Calculated properties

TM run on Cs2ZnCl5 (space group P4/mmm) finished: electronic density of states near the Fermi level (within about 0.4 eV) = 1.195 states/eV per atom
vdW-DF2 run on Zr3WC4 (space group R-3m), neutral W vacancy, 32-atom cell finished: electronic density of states near the Fermi level (within about 0.4 eV) = 0.269 states/eV per atom
GGA-PBEsol run on HfZr4CN4 (space group I4mm), S substituting for N (site 2 of 4), 1 in 20 finished: electronic density of states near the Fermi level (within about 0.4 eV) = 0.284 states/eV per atom
r²SCAN run on Ta2NbWCo8 (space group P3m1, No. 156), neutral interstitial carbon atom, 36-atom cell finished: electronic density of states near the Fermi level (within about 0.4 eV) = 1.091 states/eV per atom, spin polarisation of the electronic states near the Fermi level = -21.65 %, total spin magnetic moment of the cell = 37.79 Bohr magnetons, highest spin magnetic moment among all atomic sites = 1.818 Bohr magnetons
r2SCAN+SOC run on Mg4Pt2InAl (space group P-6m2), Cd substituting for In, 1 in 4 finished: electronic density of states near the Fermi level (within about 0.4 eV) = 0.327 states/eV per atom
GGA-PBEsol run on Ca2Ni2GaC (space group Immm, No. 71) finished: electronic density of states near the Fermi level (within about 0.4 eV) = 0.431 states/eV per atom
r2SCAN+rVV10 run on MgNi6Ga8 (space group R-3, No. 148) finished: electronic density of states near the Fermi level (within about 0.4 eV) = 0.314 states/eV per atom
HSE run on AlB2-type yttrium disilicide, lithium-on-silicon substitution, 6.25% Li finished: electronic density of states near the Fermi level (within about 0.4 eV) = 0.401 states/eV per atom